| compound | space group | method | remark | result |
|---|---|---|---|---|
| monoclinic NbLiOCl4 | No. 5 | HSE06 | - | calculated least direct gap 3.78 eV |
| cubic InBiBa2O6 | No. 225 | HSE06 | - | calculated least direct gap 0.89 eV |
| rhombohedral SnZrF6 | No. 148 | HSE06 | - | calculated least direct gap 5.62 eV; calculated band gap with spin-orbit coupling 5.51 eV |
| trigonal PbCd2As2 | No. 164 | HSE06 | - | calculated least direct gap 0.36 eV |
| monoclinic SbOCl | No. 12 | HSE06 | - | calculated least direct gap 3.55 eV |
| rhombohedral InCsO | No. 160 | HSE06 | - | calculated least direct gap 2.09 eV |
| tetragonal TmAgS2 | No. 109 | HSE06 | 4f levels left out | calculated least direct gap 3.28 eV |
| hexagonal ScTlSe2 | No. 194 | HSE06 | - | calculated least direct gap 2.25 eV |
| HgCd3Se4 | C2/m | r2SCAN | - | calculated least direct gap 1.81 eV |
| elpasolite LuNaCs2Br6 | No. 225 | HSE06 | - | calculated least direct gap 5.65 eV |
| monoclinic Hg3BrF5 | No. 8 | HSE06 | - | calculated least direct gap 1.13 eV |
| tetragonal SbAsO4 | No. 80 | r2SCAN | - | calculated least direct gap 3.11 eV |